According to PBE, an ultrathin sheet of WNbTe4 has a DOS within ~0.2 eV of E_F of 0.652 states/eV per atom.
According to PBEsol, rock-salt TiN (Fm-3m) ((110) in-plane biaxial strain of -2%) has a DOS within ~0.2 eV of E_F of 0.388 states/eV per atom, an average band velocity magnitude at E_F of 7.472 10⁵ m/s, a strain energy per atom of 14.90 meV per atom and a mean in-plane stress σ_∥ (positive = tensile) of -13.44 GPa.